When R3m-structured InGaZnO₄ with 7.7×10²⁰ Sc atoms per cubic centimeter in place of 6.25% of its Zn atoms (host crystal with unmixed Ga and Zn layers at its undoped r2SCAN lattice constants, regularly spaced neutral dopants, without spin-orbit effects) is calculated with r²SCAN (remark: not checked against measurements), the mean energy of the Sc d level in the conduction band relative to the VBM is 5.29 eV, the conduction-band Sc d-level bottom (VBM set to zero) is 5.20 eV, the E_top − E_VBM for the Sc d level in the conduction band is 5.44 eV, the occupancy of the Sc d level in the conduction band is 0.0 % and the fraction of the conduction-band Sc d level localized on Sc is 50 %.